Simulation summary

C vacancy-H complex in the near-interface region of SiO2 on polar faces of 4H-SiC, 3.8 Å into the 4H-SiC from interface 1, the Si face, (0001), of 4H-SiC against SiO2 by HSE06 hybrid DFT (remark: one site in one model; the passivant doesn't stay bonded at the defect; not checked against measurements) -> E_bind(H) w.r.t. H_i 7.0 Å into 4H-SiC, positive if bound, E_F at CBM(4H-SiC) 0.99 eV